HfZr3B4 (Cm)
functional: r2SCAN+SOC
remark: doubtful: it includes the strain energy of another functional's geometry
mixing energy relative to HfB and ZrB in the Cmcm structure: 3.084 meV atom⁻¹